- palladium adatom on tungsten (100): RPBE (remark: the same calculation in r2SCAN+rVV10 missed its lab check on metal adatoms) adsorption energy from the free atom (negative if bound) -4.159 eV
- single W adatom on the Cu(111) surface whose outermost layer is one-quarter Mo: PBEsol (remark: the same calculation in r2SCAN+rVV10 missed its lab check on metal adatoms; the adatom is metastable, as it's lower once it enters or rearranges the surface; the adatom is partly embedded, or the surface buckles under it; the added element's arrangement is assumed) adsorption energy from the free atom (negative if bound) -6.047 eV
- single Co adatom on 1.5% biaxially tensile-strained Ir(111): PBEsol (remark: the same calculation in r2SCAN+rVV10 missed its lab check on metal adatoms) adsorption energy from the free atom (negative if bound) -4.787 eV
- a single Pt adatom on TiN(111), with a full layer of NH in the places of the next N: r²SCAN+rVV10 (remark: this method missed its lab check on metal adatoms; a lower site may have been missed; the adatom is metastable, as it's lower once it enters or rearranges the surface; it has partly or wholly broken a bond of the surface; an idealized termination) adsorption energy from the free atom (negative if bound) -2.229 eV
- isolated Sn adatom on an h-BN monolayer: r²SCAN+rVV10 (remark: this method missed its lab check on metal adatoms) adsorption energy from the free atom (negative if bound) -0.553 eV
- a single Co adatom on Pt(100): r²SCAN+rVV10 (remark: this method missed its lab check on metal adatoms) adsorption energy from the free atom (negative if bound) -5.105 eV
- antimony adatom on gold (111): PBEsol (remark: not checked against measurements) adsorption energy from the free atom (negative if bound) -3.598 eV
- single Al adatom on 3% biaxially tensile-strained Mo(110): RPBE (remark: the same calculation in r2SCAN+rVV10 missed its lab check on metal adatoms) adsorption energy from the free atom (negative if bound) -3.620 eV
- a single In adatom on Pd(111): PBEsol (remark: the same calculation in r2SCAN+rVV10 missed its lab check on metal adatoms) adsorption energy from the free atom (negative if bound) -4.086 eV
- single Ag adatom on 1.5% biaxially tensile-strained Rh(111): PBEsol (remark: the same calculation in r2SCAN+rVV10 missed its lab check on metal adatoms) adsorption energy from the free atom (negative if bound) -2.807 eV
- a single Na adatom on diamond(111), with one H on each top C atom: PBEsol (remark: the same calculation in r2SCAN+rVV10 missed its lab check on metal adatoms) adsorption energy from the free atom (negative if bound) -0.075 eV
- isolated Y adatom on θ-TaN (0001) whose next N sites are all taken by NH: RPBE (remark: the same calculation in r2SCAN+rVV10 missed its lab check on metal adatoms; it has partly or wholly broken a bond of the surface; an idealized termination) adsorption energy from the free atom (negative if bound) -4.903 eV
- adsorbed Ni monomer on two Ni monolayers grown pseudomorphically on Ru(0001): RPBE (remark: the same calculation in r2SCAN+rVV10 missed its lab check on metal adatoms; it's partly embedded in the top layer; the added element's arrangement is assumed) adsorption energy from the free atom (negative if bound) -3.554 eV
- individual titanium adatom on the surface of monolayer 1T-ZrS2: PBEsol (remark: the same calculation in r2SCAN+rVV10 missed its lab check on metal adatoms) adsorption energy from the free atom (negative if bound) -5.810 eV
- single Ta adatom on 3% biaxially tensile-strained Co(0001): RPBE (remark: the same calculation in r2SCAN+rVV10 missed its lab check on metal adatoms) adsorption energy from the free atom (negative if bound) -6.068 eV
- individual chromium adatom on the surface of monolayer 1T-HfS2: rev-vdW-DF2 (remark: the same calculation in r2SCAN+rVV10 missed its lab check on metal adatoms; a closer site of lower spin may have been missed) adsorption energy from the free atom (negative if bound) -2.686 eV
- single Ti adatom on 1.5% biaxially tensile-strained Ag(111): PBEsol (remark: the same calculation in r2SCAN+rVV10 missed its lab check on metal adatoms) adsorption energy from the free atom (negative if bound) -3.065 eV
- Si/NiAl(110) (single adatom, bare surface): rev-vdW-DF2 (remark: not checked against measurements) adsorption energy from the free atom (negative if bound) -4.335 eV
- single Y adatom on monolayer WS2: PBEsol (remark: the same calculation in r2SCAN+rVV10 missed its lab check on metal adatoms) adsorption energy from the free atom (negative if bound) -2.154 eV
- fluorine adatom on aluminum (100): PBEsol (remark: not checked against measurements) adsorption energy from the free atom (negative if bound) -5.529 eV